DFT results

Task: estimate the HSE result for Mg2YAg (F-43m).
Answer: N(E) within ~0.4 eV of E_F 0.489 states/eV per atom

Task: estimate the r²SCAN result for YBi₂Cu₃O₆ (C2/m, #12).
Answer: effective mass of electrons 1.53 m_e

Task: estimate the r2SCAN+rVV10 result for a Cl-on-Te substitution (next to 6 Sb) in GeSb₂Te₄ (R3m, #160) (1 out of 28).
Answer: a 4.230 Å, lattice constant c 42.73 Å, average distance from the dopant site to its 6 nearest neighbors 3.211 Å and relative change in mean atomic volume -0.182 %

Q: What does GGA-PBEsol give for Cd₃S₂Te(100) (Imm2, #44) (d_slab = 8.5 Å)?
A: The CBM depth below vacuum is 4.14 eV.

Q: What does TPSSh give for zinc-blende InAs (F-43m)?
A: The computed E_LUMO − E_HOMO is 0.266 eV.

Task: estimate the GGA-PBEsol result for Sc substituting for Zr (14-fold site) in Zr3Sb4 (I4/mmm) (1 in 15).
Answer: N(E) within ~0.4 eV of E_F 0.528 states/eV per atom

Q: What does HSEsol give for a Hf-on-Nb substitution in Y₂NbIr₃ (P6₃/mmc, #194) (1 out of 6)?
A: The N(E) within ~0.4 eV of E_F is 0.498 states/eV per atom.

Task: estimate the r²SCAN result for a neutral native P interstitial in Ca₂MnPd₇P₃ (I4̄m2, #119) (26-atom supercell, referenced to the pure elements) (remark: doubtful: it includes the strain energy of another functional's geometry).
Answer: formation energy E_f 1.00 eV

Q: What does r²SCAN give for SrLa₄Se₅(110) (I4/mmm, #139) (d_slab = 12.1 Å)?
A: The N(E) within ~0.2 eV of E_F is 0.550 states/eV per atom.

Q: What does HSE give for the (110) surface of Sr2PtH6 (Cmce) (10.2 Å film)?
A: The computed smallest direct gap is 2.874 eV.

Q: What does GGA-PBEsol give for a neutral Pb vacancy in Sr2CaPbTe4 (P2/m) (32-atom cell) (remark: doubtful: the moment doesn't fit the electron count, so bands are partly filled on this k-mesh)?
A: The net μ_spin per cell is 1 μ_B and the largest single-site spin moment (m_max) is 0.053 μ_B.

Q: What does r²SCAN give for a Sn-on-In substitution (site 1 of 5) in In₅Al₂Sb₇ (Cm, #8) (1 out of 15) (remark: doubtful)?
A: The ΔE_sub is 1.01 eV.

Q: What does GGA-PBEsol give for Co₂Ni₈Zn (C2/m, #12)?
A: The smallest interatomic separation is 2.422 Å.

Q: What does DFT-LDA give for Sc₆RuP₂(101̄0) (P6̄2m, #189) (d_slab = 12.4 Å)?
A: The N(E) within ~0.2 eV of E_F is 1.016 states/eV per atom.

Task: estimate the GGA-PBEsol result for Ir5Co (P-62m) (remark: not the ground state; without LO-TO splitting).
Answer: maximum zone-center phonon frequency (no LO-TO splitting) 220 cm^-1

Q: What does MACE-MPA-0 (machine-learned potential) give for Ti₂Se₃ (R3̄c, #167)?
A: The volume per atom is 20.9 Å³/atom.